Simulation summary

formula & symmetry & case & functional & remark & vacuum work function [eV] \\
\hline
AgCu2Al4 & I4mm & (100)-oriented surface, 4.1 Å film & HSEsol & doubtful: the cell's symmetry or starting geometry may have kept it from a lower structure & 4.2 \\
CoPtSe4 & - & aluminum on the cobalt site in a sheet, 1 in 6 & PBEsol & - & 5.5 \\
CrNbCN & R3m & (11-20)-oriented surface, 6.1 Å film & HSE06 & doubtful: the run may have ended in a false, metastable or unconverged electronic or spin state & 3.8 \\
Zr2Ni7 & C2/m & (001)-oriented surface, 11.9 Å film & r2SCAN & - & 4.9 \\
Sc5Ru4Au & P4/mmm & (110) surface, 4.5 Å film & r2SCAN & - & 3.4 \\
ZrRhGa & P-62m & (10-10)-oriented surface, 6.2 Å film & r2SCAN+SOC & - & 3.9 \\
ScZr4N4 & I4/m & (001)-oriented surface, 9.1 Å film & PBEsol & - & 2.7 \\
MgScHf & P4/nmm & (100)-oriented surface, 11.1 Å film & WC & - & 2.6 \\
Ag3Cu & - & (0001)-oriented film, about 9 Å thick, with Au for the outermost Ag & r2SCAN & doubtful & 4.8 \\
SrCa2Al & P4mm & (110)-oriented surface, 8.2 Å film & AM05 & - & 2.0 \\
Nb2V2C3 & C2/m & (001)-oriented surface, 14.9 Å film & r2SCAN & - & 3.8 \\
WFePt2 & P4/mmm & (110)-oriented surface, 7.7 Å film & HSEsol & - & 4.9 \\